{"formula": "orthorhombic KTl2F7", "sg": "Cmmm, No. 65", "xc": "vdW-DF2", "remark": "doubtful", "direction-averaged hole mass mh (harmonic mean) [m_e]": 2.333}
{"formula": "monoclinic SrMg5S6", "sg": "C2/m, No. 12", "xc": "SCAN+rVV10", "direction-averaged hole mass mh (harmonic mean) [m_e]": 0.547}
{"formula": "orthorhombic Pb4SnSe5", "sg": "Immm, No. 71", "xc": "GAM", "remark": "doubtful: the gap is so narrow that the bands may be inverted", "direction-averaged hole mass mh (harmonic mean) [m_e]": 0.106}
{"formula": "orthorhombic Ag2SnSSe2", "sg": "Cmc21, No. 36", "xc": "r2SCAN+rVV10", "remark": "doubtful: the gap is so narrow that the bands may be inverted", "direction-averaged hole mass mh (harmonic mean) [m_e]": 1.283}
{"formula": "ZrHf2Se3S3", "sg": "Cm", "xc": "MN12-SX", "direction-averaged hole mass mh (harmonic mean) [m_e]": 0.668}
{"formula": "tetragonal RbKSr2Bi2", "sg": "P4mm, No. 99", "xc": "DFT-r2SCAN", "direction-averaged hole mass mh (harmonic mean) [m_e]": 0.894}
{"formula": "orthorhombic Cu4Mg2SiGeSe8", "sg": "Amm2, No. 38", "xc": "DFT-PBEsol", "direction-averaged hole mass mh (harmonic mean) [m_e]": 0.197}
{"formula": "monoclinic Mg2MnIBr5", "sg": "Cm, No. 8", "xc": "r2SCAN+rVV10", "remark": "doubtful", "direction-averaged hole mass mh (harmonic mean) [m_e]": 1.149}